r2SCAN gives BaBr2·2H2O in P4/nmm an E_hull (compound itself excluded from the hull) of 35 meV/atom.
the study of a defect (r2SCAN+rVV10, against HSE06's band edges, with one trapped carrier's self-interaction removed) predicts that interstitial H in BiK3O4 in P2/c, #13 has a formation energy of the defect with the Fermi level at mid-gap, under growth conditions that favour it of -0.06 eV.
VASP (PBE) predicts that the TiN-gated HfO2/SiO2 bilayer (1.8 nm/0.7 nm) containing 1 cap-plane Al along with 3 O-plane and 4 contact-plane vacancies has a threshold voltage of 0.129 V, a log10(JG) of -3.14 A/cm² and an effective WF of 4.33 eV.
Our DFT code (r2SCAN) gives beryllium-doped GaSb with a dopant concentration of 10^19 cm⁻³, grown at 500 °C and anion share 0.2 a common logarithm of the number of holes per cubic centimeter of 19.23, an acceptor ionization energy of 0.00997 eV and a dopant chemical potential relative to saturation of -0.257 eV.